Simulation summary

1. corundum (alumina), Ir at an interstitial site (Ir_i), charge -1, atom: Al with 5 O at 1.75 to 2.25 Å and 1 Ir at 2.20 Å, 2.2 Å from the defect: HSE06 ΔSCF on r²SCAN geometries (remark: such values missed their lab check, which had only other elements) core-level Al 2p binding-energy shift (relative to the perfect crystal) -1.36 eV
2. AlN (aluminum nitride), O dopant on a N site (O_N), charge -1, atom: Al with 1 O at 1.74 Å and 3 N at 1.87 to 1.89 Å, 1.7 Å from the defect: PBEsol ΔSCF on r²SCAN geometries (remark: such values missed their lab check, which had only other elements) core-level Al 2p binding-energy shift (relative to the perfect crystal) -0.39 eV